Simulation summary

We ran BLYP on K2NiF4-type Sr₂CrO₄ (spins 120° spiral) and found that its density of states within about 0.4 eV of the Fermi level is 0.451 states/eV per atom and its largest spin moment on one atom is 1.664 μB.
We ran PET-OMat-S (machine-learned potential) on tetragonal UCu₂Sn₂ in P4/nmm, tetragonal and found that its formation energy is 0.00 eV/atom.